According to r2SCAN meta-GGA, Ni₃Ti₂Si in P6₃/mmc, No. 194 has a mean E_vac for a set of vacancies of 1.95 eV.
At the r2SCAN meta-GGA level, SnPtSr in Pnma, No. 62 shows a mean E_vac for a set of vacancies of 1.25 eV.
At the r2SCAN meta-GGA level, CuSc₂Si₂ in P4/mbm, No. 127 shows a mean E_vac for a set of vacancies of 1.92 eV.
According to r2SCAN meta-GGA, ZnCu₂Gd in P6₃/mmc, No. 194 has a mean E_vac for a set of vacancies of 1.08 eV.
At the r²SCAN+rVV10 level, Bi₃Ni in Im3̄, No. 204 shows a mean E_vac for a set of vacancies of 1.28 eV.
At the r2SCAN meta-GGA level, ZrCo2Si2 in I4/mmm shows a mean E_vac for a set of vacancies of 2.23 eV.
According to r2SCAN meta-GGA, Mg₁₇YBa in R3m, No. 160 has a mean E_vac for a set of vacancies of 1.10 eV.
At the r2SCAN meta-GGA level, MoScSi in Pnma, No. 62 shows a mean E_vac for a set of vacancies of 3.08 eV.
According to r2SCAN meta-GGA, Heusler TiCo₂Si has a mean E_vac for a set of vacancies of 1.39 eV.
At the r2SCAN meta-GGA level, Sc5In2Bi2 in Cmce shows a mean E_vac for a set of vacancies of 1.78 eV.
At the r²SCAN+rVV10 level, Bi₂SnHg in Pmmn, No. 59 shows a mean E_vac for a set of vacancies of 0.66 eV.
According to r2SCAN meta-GGA, IrFe in P6̄m2, No. 187 has a mean E_vac for a set of vacancies of 1.46 eV.
According to r2SCAN meta-GGA, RhMn₂ in I4/mmm, No. 139 has a mean E_vac for a set of vacancies of 1.81 eV.
At the r2SCAN meta-GGA level, Zn₁₇ZrY in R3m, No. 160 shows a mean E_vac for a set of vacancies of 0.62 eV.
At the r2SCAN meta-GGA level, Ni₃Si₄ in C2/m, No. 12 shows a mean E_vac for a set of vacancies of 1.45 eV.
At the r2SCAN meta-GGA level, Ni₄YGe₂ in P4₂/mnm, No. 136 shows a mean E_vac for a set of vacancies of 1.42 eV.